When the orthorhombic RbLi2F3(100) surface (space group Immm, no. 71) (thickness t = 9.6 Å) is calculated with HSE06, the ionization energy is 8.27 eV.
We ran r2SCAN on the orthorhombic BaAsF(001) surface (space group Cmcm, no. 63) (thickness t = 6.5 Å) and found that its ionization energy is 3.28 eV.
We ran vdW-DF3-opt2 on the rhombohedral CdGaSbSe(11-20) surface (space group R3m, no. 160) (thickness t = 19.4 Å) and found that its ionization energy is 5.04 eV.
We ran r2SCAN on a (010) slab of monoclinic VMoO5 (vanadyl molybdate) (space group Cm, no. 8) (thickness t = 7.4 Å) and found that its ionization energy is 5.32 eV.
When the (11-20) surface of ZnSe (space group R3m) (8.0 Å film) is calculated with PBEsol, the ionization energy is 5.82 eV. Measurements on ZnSe (F-43m) find an ionisation energy of 6.7 eV (approximate).
We ran N12-SX on a sheet of HfTe5 (space group Cm) (3 layers) (remark: doubtful) and found that its ionization energy is 4.67 eV.
We ran LDA on the monoclinic ordered Sn0.5Ge0.5(100) surface (space group P2_1, no. 4) (12.6 Å film with H-terminated surfaces) and found that its ionization energy is 4.73 eV.
When the orthorhombic Na2AuCoO4(010) surface (space group Amm2, no. 38) (thickness t = 7.2 Å) is calculated with HSE06 (remark: not the ground state), the ionization energy is 5.69 eV.
When a (010) thin film of Rb2NiS2 (about 11 Å thick, orientation given in the ordered crystal's axes, with oxygen in place of the outermost sulfur) is calculated with PBEsol, the ionization energy is 2.35 eV.
When the tetragonal AcZnAsO(100) surface (space group P4/nmm, no. 129) (thickness t = 4.1 Å) is calculated with PBEsol, the ionization energy is 4.18 eV.
When the (010) surface of MgZn2Se2Te (space group Cm) (8.3 Å film) is calculated with PBEsol, the ionization energy is 5.72 eV.
We ran r2SCAN on the triclinic NaPSe3(100) surface (space group P-1, no. 2) (thickness t = 5.9 Å) and found that its ionization energy is 5.72 eV.
We ran BEEF-vdW on the (11-20) surface of CaLaAsSe (space group R3m) (12.8 Å film) and found that its ionization energy is 4.10 eV.
We ran PBEsol on a (100) slab of orthorhombic GdNiO3 (gadolinium nickelate) (space group Pnma, no. 62) (thickness t = 8.2 Å) and found that its ionization energy is 5.54 eV.
When a (001) slab of monoclinic GeTe2 (germanium ditelluride) (space group C2/c, no. 15) (thickness t = 14.4 Å) is calculated with r2SCAN, the ionization energy is 5.60 eV.
We ran HSE06+D3(BJ) on a 2D slab of orthorhombic ZrSnTe4 (space group Cmc2_1, no. 36) (1 monolayer) and found that its ionization energy is 5.03 eV.
We ran HISS on the orthorhombic Na2PtS2(100) surface (space group Cmc2_1, no. 36) (thickness t = 3.6 Å) and found that its ionization energy is 4.79 eV.
When a (100) thin film of SrInAlTe4 (≈12-Å-thick layer, indices in the ordered crystal's lattice basis) is calculated with optB88-vdW, the ionization energy is 5.56 eV.
When the monoclinic FrSeO2F(010) surface (space group P2_1/m, no. 11) (thickness t = 9.9 Å) is calculated with BEEF-vdW, the ionization energy is 6.63 eV.
We ran HSE03 on the rhombohedral AgTlO2(11-20) surface (space group R-3m, no. 166) (thickness t = 12.0 Å) and found that its ionization energy is 5.67 eV.
We ran AM05 on the (11-20) surface of CsInBiH (space group P3m1) (4.8 Å film) and found that its ionization energy is 3.53 eV.
We ran PBEsol on the double perovskite In2MnNiO6(010) surface (thickness t = 8.0 Å) and found that its ionization energy is 5.51 eV.
We ran LDA on the orthorhombic ordered PbSe0.4Te0.6(100) surface (space group Immm, no. 71) (thickness t = 8.9 Å) (remark: doubtful: the cells may differ in a second way, such as a distortion that only some of them made, so their differences needn't come from the stated change) and found that its ionization energy is 4.85 eV.
When the triclinic ordered In0.5Al0.5Se(100) surface (space group P-1, no. 2) (thickness t = 14.8 Å) is calculated with r2SCAN, the ionization energy is 4.99 eV.